{"compound": "TlPdPS4", "space_group": "I4/mcm", "method": "r2SCAN+rVV10", "energy of formation [eV/atom]": -0.43}
{"compound": "Sr2Pb3In6Te5", "space_group": "P4/mmm", "method": "r2SCAN+rVV10", "energy of formation [eV/atom]": -0.63}
{"compound": "Sr3Ga2ON2", "space_group": "I4/mmm", "method": "r2SCAN", "energy of formation [eV/atom]": -1.28}
{"compound": "LaSnSbO6", "space_group": "P312", "method": "HSE06", "energy of formation [eV/atom]": -2.20}
{"compound": "NbMo2Al", "space_group": "Ama2", "method": "r2SCAN+rVV10", "energy of formation [eV/atom]": -0.26}
{"compound": "CaLa3", "space_group": "Pm-3m", "method": "r2SCAN+rVV10", "energy of formation [eV/atom]": 0.09}
{"compound": "KTe3", "space_group": "C2/m", "method": "r2SCAN+rVV10", "energy of formation [eV/atom]": -0.45}
{"compound": "Li2CoO3", "space_group": "Cmc21", "method": "r2SCAN+U", "energy of formation [eV/atom]": -1.55}
{"compound": "LiBe4", "space_group": "P-3m1", "method": "r2SCAN", "energy of formation [eV/atom]": 0.12}
{"compound": "SmRh3B2", "space_group": "P6/mmm", "method": "r2SCAN", "energy of formation [eV/atom]": -0.75}
{"compound": "MgMoPt", "space_group": "F-43m", "method": "PBE", "energy of formation [eV/atom]": 0.01}
{"compound": "Tl4GeO4", "space_group": "I41/a", "method": "r2SCAN", "energy of formation [eV/atom]": -1.11}
{"compound": "KNaNiF6", "space_group": "F-43m", "method": "r2SCAN+U", "energy of formation [eV/atom]": -2.34}
{"compound": "Lu7Y2Pd5Cu2", "space_group": "P4mm", "method": "r2SCAN", "energy of formation [eV/atom]": -0.63}
{"compound": "ZnInAlS3", "space_group": "R3m", "method": "r2SCAN", "energy of formation [eV/atom]": -0.87}
{"compound": "Li11Cu7Sb2", "space_group": "P-3m1", "method": "r2SCAN", "energy of formation [eV/atom]": -0.30}
{"compound": "Na4Ti11O24", "space_group": "C2/m", "method": "r2SCAN", "energy of formation [eV/atom]": -3.14}
{"compound": "RbF2", "space_group": "I4/mmm", "method": "r2SCAN", "energy of formation [eV/atom]": -2.00}
{"compound": "Sr2ScVO6", "space_group": "C2/m", "method": "r2SCAN", "energy of formation [eV/atom]": -3.25}
{"compound": "CaAl2S4", "space_group": "I-4", "method": "r2SCAN", "energy of formation [eV/atom]": -1.59}
{"compound": "BaPbO2", "space_group": "C2/c", "method": "r2SCAN", "energy of formation [eV/atom]": -2.04}
{"compound": "HgBr2", "space_group": "Cmc21", "experiment": "formation enthalpy = -170.7 kJ/mol (298 K)", "method": "r2SCAN+D4", "energy of formation [eV/atom]": -0.56}
{"compound": "Tl2AcAuTe3", "space_group": "R3m", "method": "r2SCAN+rVV10", "energy of formation [eV/atom]": -0.83}
{"compound": "Cs2PtAt6", "space_group": "I4/mmm", "method": "r2SCAN+rVV10", "energy of formation [eV/atom]": -0.77}
{"compound": "LiScPd3", "space_group": "Cmmm", "method": "r2SCAN", "energy of formation [eV/atom]": -0.73}
{"compound": "KAg2As", "space_group": "P4/nmm", "method": "r2SCAN", "energy of formation [eV/atom]": -0.32}
{"compound": "CsGaS2-mC16", "space_group": "C2/c", "method": "r2SCAN", "energy of formation [eV/atom]": -1.25}
{"compound": "NaTlBi2Se4", "space_group": "R-3m", "method": "r2SCAN", "energy of formation [eV/atom]": -0.68}
{"compound": "LuBi2O4I", "space_group": "P4/mmm", "method": "r2SCAN", "energy of formation [eV/atom]": -2.06}
{"compound": "KP2", "space_group": "Cmcm", "method": "r2SCAN+rVV10", "energy of formation [eV/atom]": -0.43}
{"compound": "Li3Co2Ge2", "space_group": "R-3m", "system": "spin-restricted", "method": "r2SCAN", "energy of formation [eV/atom]": -0.23}
{"compound": "Sr5Au4", "space_group": "P21/c", "method": "PBEsol", "energy of formation [eV/atom]": -0.67}